DFT results

1. tetragonal Ir2CoNiAl4 [#123], gold at the nickel position (AuNi), substitution level 1/4: PBEsol+SOC density of states within about 0.4 eV of the Fermi energy 0.413 states/eV per atom, total spin moment per cell 1.939 Bohr magnetons, max. atomic spin moment m_s 0.502 Bohr magnetons, maximum absolute m_orb over all atomic sites 0.008 Bohr magnetons
2. cubic PdAl2 [#225], lithium at the palladium position (LiPd), substitution level 1/8: AM05 density of states within about 0.4 eV of the Fermi energy 0.390 states/eV per atom
3. monoclinic Y3Mg2Ga [#12]: r²SCAN density of states within about 0.4 eV of the Fermi energy 0.772 states/eV per atom, Voigt–Reuss–Hill shear modulus 33.04 GPa, Young's modulus E in the Hill approximation 81.72 GPa, ν (Hill average) 0.237, longitudinal wave velocity of the polycrystalline aggregate 4.800 km/s, transverse acoustic velocity v_T in polycrystalline form 2.819 km/s
4. tetragonal Zr2RuPd [#123], neutral ruthenium vacancy defect (VRu), 32-atom host supercell: HISS density of states within about 0.4 eV of the Fermi energy 0.635 states/eV per atom
5. Ca5Sn2Sb [Fmmm], Zn substituting for Sn, 1 in 8: GGA-PBEsol density of states within about 0.4 eV of the Fermi energy 0.441 states/eV per atom
6. tetragonal RuAuZn2 [#123], neutral antisite gold on the zinc sublattice (AuZn), 32-atom host supercell: GGA-PBEsol density of states within about 0.4 eV of the Fermi energy 0.441 states/eV per atom
7. trigonal FeMnCo2Ni8 [#162]: r²SCAN density of states within about 0.4 eV of the Fermi energy 0.898 states/eV per atom, spin polarisation in the vicinity of the Fermi level -66.69 %, Voigt–Reuss–Hill shear modulus 77.80 GPa, Young's modulus E in the Hill approximation 206.8 GPa, C11 311.3 GPa, C12 175.3 GPa
8. tetragonal TiNbCo5Al [#123], neutral antisite niobium on the titanium sublattice (NbTi), 32-atom host supercell: SOGGA11 density of states within about 0.4 eV of the Fermi energy 0.679 states/eV per atom, spin polarisation in the vicinity of the Fermi level -11.84 %, total spin moment per cell 2.047 Bohr magnetons, max. atomic spin moment m_s 0.312 Bohr magnetons
9. orthorhombic Sc2AgZn [#51]: r2SCAN-L density of states within about 0.4 eV of the Fermi energy 0.881 states/eV per atom
10. tetragonal TiMoC [#109], tungsten at the molybdenum position (WMo), substitution level 1/10: r²SCAN density of states within about 0.4 eV of the Fermi energy 0.609 states/eV per atom
11. cubic RhPdCuAl [#216], neutral antisite rhodium on the palladium sublattice (RhPd), 32-atom host supercell: AM05 density of states within about 0.4 eV of the Fermi energy 0.485 states/eV per atom
12. tetragonal UFe2P2 [#129], manganese at the iron position (MnFe) (4-fold site), with 12.5% manganese: r2SCAN+SOC (remark: doubtful: the average over energy may be far from the value at the Fermi level itself, and can even change the other way) density of states within about 0.4 eV of the Fermi energy 0.907 states/eV per atom
13. tetragonal Ti3Sn [#139], vanadium at the titanium position (site 1 of 2), substitution level 1/27: r²SCAN (remark: doubtful: the cells may be in different spin or electronic states, so their differences needn't come from the stated change) density of states within about 0.4 eV of the Fermi energy 0.923 states/eV per atom
14. cubic MgRuCoGe [#216], neutral antisite germanium on the ruthenium sublattice (GeRu), 32-atom host supercell: HISS density of states within about 0.4 eV of the Fermi energy 0.216 states/eV per atom
15. tetragonal Mg5AgIn4 [#123]: N12 (remark: doubtful) density of states within about 0.4 eV of the Fermi energy 0.350 states/eV per atom
16. HfTiRh6In4 [Amm2]: GGA-PBEsol density of states within about 0.4 eV of the Fermi energy 0.478 states/eV per atom, TiRh3In2–HfRh3In2 mixing energy (Cmmm endmembers as reference) 4.169 meV/atom
17. monoclinic TaMoN [#8], carbon at the nitrogen position (CN), substitution level 1/12: HISS density of states within about 0.4 eV of the Fermi energy 0.443 states/eV per atom
18. Au6Cu7 [R-3m]: r2SCAN+SOC density of states within about 0.4 eV of the Fermi energy 0.304 states/eV per atom
19. tetragonal Cs2HgF5 [#123], neutral fluorine vacancy defect (VF) (6-fold site), 32-atom host supercell: BEEF-vdW density of states within about 0.4 eV of the Fermi energy 0.400 states/eV per atom
20. monoclinic Pt5S2Se6Te2 [#8], neutral platinum vacancy defect (VPt) (next to 2 S, 3 Se and 1 Te), 30-atom host supercell: rVV10 density of states within about 0.4 eV of the Fermi energy 0.364 states/eV per atom
21. tetragonal ZrMoAl6 [#123], niobium at the zirconium position (NbZr), substitution level 1/4: HSE density of states within about 0.4 eV of the Fermi energy 0.202 states/eV per atom
22. hexagonal V4AgGaC2 [#187]: r²SCAN density of states within about 0.4 eV of the Fermi energy 0.572 states/eV per atom
23. orthorhombic ZrAuGaSn [#47], aluminum at the gallium position (AlGa), substitution level 1/8: HSE density of states within about 0.4 eV of the Fermi energy 0.349 states/eV per atom
24. LaRhPdGa2 [I-4m2], Ag substituting for Pd, 1 in 5: HSE density of states within about 0.4 eV of the Fermi energy 0.491 states/eV per atom
25. orthorhombic Sr2CaIr [#62], cobalt at the iridium position (CoIr), substitution level 1/8: AM05 density of states within about 0.4 eV of the Fermi energy 0.639 states/eV per atom
26. trigonal NbPt3Ni8 [#156]: r²SCAN density of states within about 0.4 eV of the Fermi energy 1.003 states/eV per atom, spin polarisation in the vicinity of the Fermi level -45.11 %, max. atomic spin moment m_s 0.785 Bohr magnetons
27. hexagonal HfZrSbAs [#186]: LDA density of states within about 0.4 eV of the Fermi energy 0.317 states/eV per atom
28. MgPt3 [Cmmm], Ag substituting for Pt (next to 4 Mg and 8 Pt), 2.78% Ag: GGA-PBEsol density of states within about 0.4 eV of the Fermi energy 0.629 states/eV per atom
29. Ti3S [Cmcm]: r²SCAN density of states within about 0.4 eV of the Fermi energy 0.736 states/eV per atom
30. Pt5AlSi [P4/mmm]: TM density of states within about 0.4 eV of the Fermi energy 0.443 states/eV per atom
31. monoclinic LaPtNi2 [#12], neutral nickel vacancy defect (VNi), 36-atom host supercell: SG4 density of states within about 0.4 eV of the Fermi energy 0.878 states/eV per atom
32. MgLa12Al3 [P4/mmm], neutral La vacancy (site 4 of 5), 32-atom cell: r²SCAN density of states within about 0.4 eV of the Fermi energy 1.194 states/eV per atom